## NbW2S6 (Cm), sheet, 1 layer
PBE+D3(BJ) results
density of states within about 0.2 eV of the Fermi level: 0.363 states/eV per atom

## fcc Ag(110) slab, 5.7 Å film
DFT-PBE results
work function: 4.11 eV
experiment: work function 4.52 eV (single crystal, (110) face, photoelectric)

## GeSb₂SeTe₃ (R3m), freestanding sheet, 1 layer
DFT (LDA) results
formation energy: -0.09 eV/atom

## SnGeO4 (Cmmm), (100) surface, 9.7 Å film
DFT-PBE results
ionization potential: 7.63 eV

## L12 Ni₃Pd(111) slab, 8.4 Å film
MACE-MPA-0 (machine-learned potential) results
surface energy: 1.88 J/m2

## Pb2ZrTiO6 (Pm), neutral Ti interstitial, 30-atom cell
SCAN results
remark: doubtful: the moment doesn't fit the electron count, so bands are partly filled on this k-mesh
net spin moment of the cell: 1.5 μB
largest spin moment on one atom: 0.596 μB

## HfZr₃ (P-6m2)
DFT-PBEsol results
density of states within about 0.4 eV of the Fermi level: 1.037 states/eV per atom

## W₂VMoSi₈ (P-1)
DFT-PBEsol results
formation energy: -0.51 eV/atom